compound  symmetry  case  theory  remark  result
monoclinic Na2ScCrSe4  P2/m, No. 10  spins parallel  AM05  -  magnetization M 0.4 Bohr magnetons per atom
monoclinic C4H10Cl2N10Zn  C2/c, No. 15  +2.4% biaxial strain in the (001) plane  PBEsol+D3(BJ)  -  calculated lowest direct bandgap 4.410 eV
trigonal ordered In0.25Al0.75As0.5Sb0.5  P3m1, No. 156  -  PET-MAD-S 1.6 (machine-learned potential)  without LO-TO splitting  highest Γ-point phonon frequency 361 cm⁻¹
AuAgCl6  P312  -  MS1  -  calculated lowest direct bandgap 0.728 eV